Simulation summary

r²SCAN predicts that KTaSiS5 (P-1) has a shear modulus G of 12.7 GPa, a Young's modulus of 31.8 GPa, a Poisson's ratio (μ) of 0.25, a calculated density of 3.46 g/cm³, a hydrostatic bulk modulus of 17.1 GPa and a universal anisotropic index of 3.8.
r²SCAN gives Sc5Mg2Hf (I4/mmm) a shear modulus G of 34.2 GPa, a Young's modulus of 85.4 GPa, a Poisson's ratio (μ) of 0.25, a calculated density of 3.94 g/cm³, a hydrostatic bulk modulus of 57.0 GPa and a universal anisotropic index of 2.1.
r2SCAN+U gives HgV4O10 (C2/m) a shear modulus G of 33.4 GPa, a Young's modulus of 86.2 GPa, a Poisson's ratio (μ) of 0.29, a calculated density of 4.79 g/cm³, a hydrostatic bulk modulus of 50.0 GPa and a universal anisotropic index of 2.4.
r²SCAN gives Zr3MnAl3Ge2 (P-62m) a shear modulus G of 81.2 GPa, a Young's modulus of 200 GPa, a Poisson's ratio (μ) of 0.23, a calculated density of 5.96 g/cm³, a hydrostatic bulk modulus of 123 GPa and a universal anisotropic index of 0.31.
r²SCAN predicts that CoNi9Pt2 (P4/mmm) has a shear modulus G of 94.3 GPa, a Young's modulus of 247 GPa, a Poisson's ratio (μ) of 0.31, a calculated density of 11.8 g/cm³, a hydrostatic bulk modulus of 219 GPa and a universal anisotropic index of 0.58.
r²SCAN gives Y2ZrGa2 (P4/mbm) a shear modulus G of 47.3 GPa, a Young's modulus of 118 GPa, a Poisson's ratio (μ) of 0.25, a calculated density of 5.74 g/cm³, a hydrostatic bulk modulus of 77.8 GPa and a universal anisotropic index of 0.39.
r²SCAN gives ZrTi2Sb (Cmcm) a shear modulus G of 41.9 GPa, a Young's modulus of 112 GPa, a Poisson's ratio (μ) of 0.34, a calculated density of 6.41 g/cm³, a hydrostatic bulk modulus of 117 GPa and a universal anisotropic index of 6.8.
r²SCAN predicts that Rb4H4Te2O10·10H2O (P-1) has a shear modulus G of 10.8 GPa, a Young's modulus of 28.8 GPa, a Poisson's ratio (μ) of 0.33, a calculated density of 2.96 g/cm³, a hydrostatic bulk modulus of 28.2 GPa and a universal anisotropic index of 0.48.
r²SCAN predicts that La2Ni7Al3 (P2/m) has a shear modulus G of 52.0 GPa, a Young's modulus of 137 GPa, a Poisson's ratio (μ) of 0.32, a calculated density of 7.00 g/cm³, a hydrostatic bulk modulus of 125 GPa and a universal anisotropic index of 0.28.
r²SCAN predicts that Y3Au2Sn4 (C2/m) has a shear modulus G of 29.2 GPa, a Young's modulus of 76.7 GPa, a Poisson's ratio (μ) of 0.31, a calculated density of 8.24 g/cm³, a hydrostatic bulk modulus of 59.6 GPa and a universal anisotropic index of 1.9.
r²SCAN predicts that ordered HfIn0.5Al0.5 (P4/mmm) has a shear modulus G of 60.6 GPa, a Young's modulus of 154 GPa, a Poisson's ratio (μ) of 0.27, a calculated density of 10.4 g/cm³, a hydrostatic bulk modulus of 111 GPa and a universal anisotropic index of 0.59.
r²SCAN gives ordered Ta0.75Nb0.25Mo (P4/mmm) a shear modulus G of 79.6 GPa, a Young's modulus of 215 GPa, a Poisson's ratio (μ) of 0.35, a calculated density of 12.7 g/cm³, a hydrostatic bulk modulus of 238 GPa and a universal anisotropic index of 0.53.